tetragonal Sr2BiAs2 (space group #127) | r2SCAN+rVV10 | imaginary part of the interband dielectric function at 3 eV: 6.7 | imaginary part of the interband dielectric function at 5 eV: 8.3
Zr2TaRu (space group Imm2) | DFT-r2SCAN | imaginary part of the interband dielectric function at 0.5 eV: 68 | imaginary part of the interband dielectric function at 0.75 eV: 32 | imaginary part of the interband dielectric function at 1 eV: 34 | imaginary part of the interband dielectric function at 1.25 eV: 42 | imaginary part of the interband dielectric function at 1.5 eV: 36 | imaginary part of the interband dielectric function at 2 eV: 30
tetragonal La4Bi2Te (space group #122) | r2SCAN+rVV10 | imaginary part of the interband dielectric function at 0.5 eV: 54 | imaginary part of the interband dielectric function at 0.75 eV: 48 | imaginary part of the interband dielectric function at 1 eV: 26 | imaginary part of the interband dielectric function at 1.25 eV: 16 | imaginary part of the interband dielectric function at 1.5 eV: 10 | imaginary part of the interband dielectric function at 2 eV: 4.9
trigonal Hf4In2CP (space group #164) | DFT-r2SCAN | imaginary part of the interband dielectric function at 3 eV: 14 | imaginary part of the interband dielectric function at 5 eV: 9.0
tetragonal perovskite SrCrO3 | r2SCAN+U | imaginary part of the interband dielectric function at 3 eV: 2.9 | imaginary part of the interband dielectric function at 5 eV: 3.9
Nb12InAl3 (space group Pmmm) | DFT-r2SCAN | imaginary part of the interband dielectric function at 3 eV: 21 | imaginary part of the interband dielectric function at 5 eV: 11
ZrNi5Zn7 (space group Imm2) | DFT-r2SCAN | imaginary part of the interband dielectric function at 0.5 eV: 88 | imaginary part of the interband dielectric function at 0.75 eV: 64 | imaginary part of the interband dielectric function at 1 eV: 55 | imaginary part of the interband dielectric function at 1.25 eV: 32 | imaginary part of the interband dielectric function at 1.5 eV: 25 | imaginary part of the interband dielectric function at 2 eV: 20
tetragonal Mn2Fe (space group #139) | DFT-r2SCAN | imaginary part of the interband dielectric function at 3 eV: 18 | imaginary part of the interband dielectric function at 5 eV: 7.7
orthorhombic LaPd7Cu5 (space group #44) | DFT-r2SCAN | imaginary part of the interband dielectric function at 0.5 eV: 97 | imaginary part of the interband dielectric function at 0.75 eV: 41 | imaginary part of the interband dielectric function at 1 eV: 27 | imaginary part of the interband dielectric function at 1.25 eV: 25 | imaginary part of the interband dielectric function at 1.5 eV: 26 | imaginary part of the interband dielectric function at 2 eV: 19
Ti2Co3 (space group I4/mmm) | DFT-r2SCAN | imaginary part of the interband dielectric function at 3 eV: 28 | imaginary part of the interband dielectric function at 5 eV: 9.1
orthorhombic Ta11Ru (space group #71) | DFT-r2SCAN | imaginary part of the interband dielectric function at 0.5 eV: 89 | imaginary part of the interband dielectric function at 0.75 eV: 41 | imaginary part of the interband dielectric function at 1 eV: 23 | imaginary part of the interband dielectric function at 1.25 eV: 19 | imaginary part of the interband dielectric function at 1.5 eV: 20 | imaginary part of the interband dielectric function at 2 eV: 17
tetragonal Co2Rh4GaAl (space group #123) | DFT-r2SCAN | imaginary part of the interband dielectric function at 0.5 eV: 14 | imaginary part of the interband dielectric function at 0.75 eV: 19 | imaginary part of the interband dielectric function at 1 eV: 27 | imaginary part of the interband dielectric function at 1.25 eV: 30 | imaginary part of the interband dielectric function at 1.5 eV: 34 | imaginary part of the interband dielectric function at 2 eV: 26
hexagonal NbCoZn (space group #189) | DFT-r2SCAN | imaginary part of the interband dielectric function at 0.5 eV: 66 | imaginary part of the interband dielectric function at 0.75 eV: 45 | imaginary part of the interband dielectric function at 1 eV: 36 | imaginary part of the interband dielectric function at 1.25 eV: 32 | imaginary part of the interband dielectric function at 1.5 eV: 31 | imaginary part of the interband dielectric function at 2 eV: 34
La2PtAl3 (space group R-3m) | DFT-r2SCAN | imaginary part of the interband dielectric function at 3 eV: 11 | imaginary part of the interband dielectric function at 5 eV: 8.9
tetragonal TaPd2Pt (space group #119) | DFT-r2SCAN | imaginary part of the interband dielectric function at 0.5 eV: 0.43 | imaginary part of the interband dielectric function at 0.75 eV: 5.2 | imaginary part of the interband dielectric function at 1 eV: 11 | imaginary part of the interband dielectric function at 1.25 eV: 18 | imaginary part of the interband dielectric function at 1.5 eV: 27 | imaginary part of the interband dielectric function at 2 eV: 24
Ca3Cu2Au4 (space group C2/m) | DFT-r2SCAN | imaginary part of the interband dielectric function at 0.5 eV: 62 | imaginary part of the interband dielectric function at 0.75 eV: 30 | imaginary part of the interband dielectric function at 1 eV: 14 | imaginary part of the interband dielectric function at 1.25 eV: 12 | imaginary part of the interband dielectric function at 1.5 eV: 15 | imaginary part of the interband dielectric function at 2 eV: 13
D019 Co3Pt (space group P63/mmc) | DFT-r2SCAN | imaginary part of the interband dielectric function at 0.5 eV: 57 | imaginary part of the interband dielectric function at 0.75 eV: 39 | imaginary part of the interband dielectric function at 1 eV: 30 | imaginary part of the interband dielectric function at 1.25 eV: 32 | imaginary part of the interband dielectric function at 1.5 eV: 44 | imaginary part of the interband dielectric function at 2 eV: 39
monoclinic SnBiAs (space group #12) | r2SCAN+rVV10 | imaginary part of the interband dielectric function at 3 eV: 20 | imaginary part of the interband dielectric function at 5 eV: 8.2
Mg8Pd2Pt (space group Immm) | DFT-r2SCAN | imaginary part of the interband dielectric function at 3 eV: 7.6 | imaginary part of the interband dielectric function at 5 eV: 3.0
tetragonal Y2Pd3AuAl4 (space group #115) | DFT-r2SCAN | imaginary part of the interband dielectric function at 3 eV: 4.6 | imaginary part of the interband dielectric function at 5 eV: 7.2
tetragonal SrAu8Zn4 (space group #139) | DFT-r2SCAN | imaginary part of the interband dielectric function at 3 eV: 4.7 | imaginary part of the interband dielectric function at 5 eV: 4.8
hexagonal Ti4InC2S (space group #187) | DFT-r2SCAN | imaginary part of the interband dielectric function at 0.5 eV: 50 | imaginary part of the interband dielectric function at 0.75 eV: 52 | imaginary part of the interband dielectric function at 1 eV: 31 | imaginary part of the interband dielectric function at 1.25 eV: 22 | imaginary part of the interband dielectric function at 1.5 eV: 17 | imaginary part of the interband dielectric function at 2 eV: 21
tetragonal NiIr4In5 (space group #123) | DFT-r2SCAN | imaginary part of the interband dielectric function at 3 eV: 11 | imaginary part of the interband dielectric function at 5 eV: 8.9
trigonal Ti6O2N (space group #162) | DFT-r2SCAN | imaginary part of the interband dielectric function at 3 eV: 16 | imaginary part of the interband dielectric function at 5 eV: 6.7
orthorhombic Mg3In3Sn2 (space group #47) | DFT-r2SCAN | imaginary part of the interband dielectric function at 0.5 eV: 112 | imaginary part of the interband dielectric function at 0.75 eV: 77 | imaginary part of the interband dielectric function at 1 eV: 64 | imaginary part of the interband dielectric function at 1.25 eV: 40 | imaginary part of the interband dielectric function at 1.5 eV: 42 | imaginary part of the interband dielectric function at 2 eV: 22
orthorhombic LiO2 (space group #71) | DFT-r2SCAN | imaginary part of the interband dielectric function at 3 eV: 0.49 | imaginary part of the interband dielectric function at 5 eV: 3.4
monoclinic Nb2Ga3Ge (space group #12) | DFT-r2SCAN | imaginary part of the interband dielectric function at 0.5 eV: 45 | imaginary part of the interband dielectric function at 0.75 eV: 42 | imaginary part of the interband dielectric function at 1 eV: 44 | imaginary part of the interband dielectric function at 1.25 eV: 35 | imaginary part of the interband dielectric function at 1.5 eV: 30 | imaginary part of the interband dielectric function at 2 eV: 25
orthorhombic Rh2Cd5 (space group #55) | DFT-r2SCAN | imaginary part of the interband dielectric function at 0.5 eV: 40 | imaginary part of the interband dielectric function at 0.75 eV: 21 | imaginary part of the interband dielectric function at 1 eV: 18 | imaginary part of the interband dielectric function at 1.25 eV: 18 | imaginary part of the interband dielectric function at 1.5 eV: 17 | imaginary part of the interband dielectric function at 2 eV: 13
Mg2Sn (space group Pnma) | DFT-r2SCAN | imaginary part of the interband dielectric function at 3 eV: 23 | imaginary part of the interband dielectric function at 5 eV: 3.5
CaRu2Ge2 (space group I4/mmm) | DFT-r2SCAN | imaginary part of the interband dielectric function at 3 eV: 12 | imaginary part of the interband dielectric function at 5 eV: 8.1
hexagonal Sr2LaSi6 (space group #191) | DFT-r2SCAN | imaginary part of the interband dielectric function at 3 eV: 10 | imaginary part of the interband dielectric function at 5 eV: 8.7
rhombohedral V2PdN (space group #160) | DFT-r2SCAN | imaginary part of the interband dielectric function at 3 eV: 14 | imaginary part of the interband dielectric function at 5 eV: 8.0